First-principles data

Formula, System, Method, Remark, Result
"MgZnO2:Sb (space group Pmc2₁) with Sb substituting 12.5% of Zn, [Sb_Zn] = 2.6×10²¹ cm⁻³", "ordered alloy, periodic neutral dopants, undoped r2SCAN lattice, site symmetry m, no SOC", DFT-r2SCAN, "not checked against measurements; the host is distorted throughout the cell; another form is close in energy, and other methods may prefer it", "calculated average minority-spin in-gap impurity band energy relative to the VBM 1.26 eV; calculated bottom of the dopant-induced minority-spin band in the bandgap, referenced to the top of the valence band 0.90 eV; calculated top of the minority-spin in-gap impurity band relative to the VBM 1.38 eV; fractional occupancy of the in-gap impurity band in the minority-spin channel 100 %; dopant (Sb) contribution to the spin-minority defect band in the gap 27 %; total projected weight on Sb's neighbors of the in-gap impurity states in the minority spin channel 59 %"
cubic BN (F-43m) doped with Zn on 3.12% of the B sites (2.7×10²¹ cm⁻³), "without spin-orbit coupling, periodic arrangement of neutral dopant atoms, undoped bulk r2SCAN cell dimensions", TASK on r2SCAN geometries, not checked against measurements; its carriers are neither clearly free nor bound; the valence band edge is ill-defined, "calculated average minority-spin in-gap impurity band energy relative to the VBM 0.28 eV; calculated bottom of the dopant-induced minority-spin band in the bandgap, referenced to the top of the valence band 0.13 eV; calculated top of the minority-spin in-gap impurity band relative to the VBM 0.51 eV; fractional occupancy of the in-gap impurity band in the minority-spin channel 54 %; dopant (Zn) contribution to the spin-minority defect band in the gap 18 %; total projected weight on Zn's neighbors of the in-gap impurity states in the minority spin channel 37 %"
"Mg-doped SiGe (F-43m, 3.7×10²⁰ cm⁻³, 1.56% of Si sites substituted)", "atomically ordered alloy, neutral dopants on a regular lattice, r2SCAN cell of the dopant-free crystal, SOC off", LAK on r2SCAN geometries, not checked against measurements; its carriers are neither clearly free nor bound; the valence band edge is ill-defined, "calculated average minority-spin in-gap impurity band energy relative to the VBM 0.19 eV; calculated bottom of the dopant-induced minority-spin band in the bandgap, referenced to the top of the valence band 0.07 eV; calculated top of the minority-spin in-gap impurity band relative to the VBM 0.33 eV; fractional occupancy of the in-gap impurity band in the minority-spin channel 11 %; dopant (Mg) contribution to the spin-minority defect band in the gap 4 %; total projected weight on Mg's neighbors of the in-gap impurity states in the minority spin channel 36 %"
F-43m phase of BAs with O-for-As substitution at 6.25% of the As positions (doping level 2.3×10²¹ cm⁻³), "neutral dopant superlattice, r2SCAN cell parameters of the undoped host, mm2 (C2v) symmetry at the dopant, SOC excluded", HSE06 on r2SCAN geometries, not checked against measurements; the valence band edge is ill-defined, "calculated average minority-spin in-gap impurity band energy relative to the VBM 1.52 eV; calculated bottom of the dopant-induced minority-spin band in the bandgap, referenced to the top of the valence band 1.14 eV; calculated top of the minority-spin in-gap impurity band relative to the VBM 1.70 eV; fractional occupancy of the in-gap impurity band in the minority-spin channel 0.0 %; dopant (O) contribution to the spin-minority defect band in the gap 5 %; total projected weight on O's neighbors of the in-gap impurity states in the minority spin channel 45 %"
hexagonal 2H-WSe2 (P63/mmc) with W sites 4.17% occupied by Sn (6.7×10²⁰ dopants/cm³), "bulk layered host, neutral dopant superlattice, pristine r2SCAN+rVV10 lattice constants, dopant site symmetry -6m2, without spin-orbit coupling", r2SCAN on r2SCAN+rVV10 geometries, "not checked against measurements; another form is close in energy, and other methods may prefer it", "calculated average minority-spin in-gap impurity band energy relative to the VBM 0.33 eV; calculated bottom of the dopant-induced minority-spin band in the bandgap, referenced to the top of the valence band 0.02 eV; calculated top of the minority-spin in-gap impurity band relative to the VBM 0.51 eV; fractional occupancy of the in-gap impurity band in the minority-spin channel 33 %; dopant (Sn) contribution to the spin-minority defect band in the gap 3 %; total projected weight on Sn's neighbors of the in-gap impurity states in the minority spin channel 8 %"
"As-doped ZnSe (F-43m, 3.4×10²⁰ cm⁻³, 1.56% of Se sites substituted)", "without spin-orbit coupling, periodic arrangement of neutral dopant atoms, undoped bulk r2SCAN cell dimensions", LAK on r2SCAN geometries, not checked against measurements; its carriers are neither clearly free nor bound; the valence band edge is ill-defined, "calculated average minority-spin in-gap impurity band energy relative to the VBM 0.10 eV; calculated bottom of the dopant-induced minority-spin band in the bandgap, referenced to the top of the valence band -0.01 eV; calculated top of the minority-spin in-gap impurity band relative to the VBM 0.19 eV; fractional occupancy of the in-gap impurity band in the minority-spin channel 62 %; dopant (As) contribution to the spin-minority defect band in the gap 19 %; total projected weight on As's neighbors of the in-gap impurity states in the minority spin channel 16 %"
"SiC (polytype 3C, space group F-43m, dopant Tl, Si-site dopant occupancy 3.12%, concentration 1.5×10²¹ cm⁻³)", "without spin-orbit coupling, periodic arrangement of neutral dopant atoms, undoped bulk r2SCAN cell dimensions", LAK on r2SCAN geometries, not checked against measurements; its carriers are neither clearly free nor bound; the valence band edge is ill-defined, "calculated average minority-spin in-gap impurity band energy relative to the VBM 0.32 eV; calculated bottom of the dopant-induced minority-spin band in the bandgap, referenced to the top of the valence band 0.20 eV; calculated top of the minority-spin in-gap impurity band relative to the VBM 0.45 eV; fractional occupancy of the in-gap impurity band in the minority-spin channel 51 %; dopant (Tl) contribution to the spin-minority defect band in the gap 15 %; total projected weight on Tl's neighbors of the in-gap impurity states in the minority spin channel 33 %"
2H-MoTe2 (P63/mmc) with F on 6.25% of the Te sites (1.6×10²¹ cm⁻³), "bulk layered crystal, periodic array of neutral dopants, at the undoped r2SCAN+rVV10 lattice, site symmetry 3m, no spin-orbit coupling", TASK on r2SCAN+rVV10 geometries, "not checked against measurements; another form is close in energy, and other methods may prefer it", "calculated average minority-spin in-gap impurity band energy relative to the VBM 0.93 eV; calculated bottom of the dopant-induced minority-spin band in the bandgap, referenced to the top of the valence band 0.55 eV; calculated top of the minority-spin in-gap impurity band relative to the VBM 1.57 eV; fractional occupancy of the in-gap impurity band in the minority-spin channel 2 %; dopant (F) contribution to the spin-minority defect band in the gap 1 %; total projected weight on F's neighbors of the in-gap impurity states in the minority spin channel 62 %"
P63mc phase of AlN incorporating 1.3×10²¹ Pb atoms per cm³ in place of 2.78% of its Al atoms, "without spin-orbit coupling, periodic arrangement of neutral dopant atoms, undoped bulk r2SCAN cell dimensions", HSE06 on r2SCAN geometries, not checked against measurements, "calculated average minority-spin in-gap impurity band energy relative to the VBM 4.31 eV; calculated bottom of the dopant-induced minority-spin band in the bandgap, referenced to the top of the valence band 4.11 eV; calculated top of the minority-spin in-gap impurity band relative to the VBM 4.39 eV; fractional occupancy of the in-gap impurity band in the minority-spin channel 0.0 %; dopant (Pb) contribution to the spin-minority defect band in the gap 36 %; total projected weight on Pb's neighbors of the in-gap impurity states in the minority spin channel 50 %"
F-43m phase of ZnSe with Cu-for-Zn substitution at 6.25% of the Zn positions (doping level 1.4×10²¹ cm⁻³), "without spin-orbit coupling, periodic arrangement of neutral dopant atoms, undoped bulk r2SCAN cell dimensions", TASK on r2SCAN geometries, not checked against measurements; its carriers are neither clearly free nor bound; the valence band edge is ill-defined, "calculated average minority-spin in-gap impurity band energy relative to the VBM 0.17 eV; calculated bottom of the dopant-induced minority-spin band in the bandgap, referenced to the top of the valence band -0.02 eV; calculated top of the minority-spin in-gap impurity band relative to the VBM 0.40 eV; fractional occupancy of the in-gap impurity band in the minority-spin channel 53 %; dopant (Cu) contribution to the spin-minority defect band in the gap 48 %; total projected weight on Cu's neighbors of the in-gap impurity states in the minority spin channel 27 %"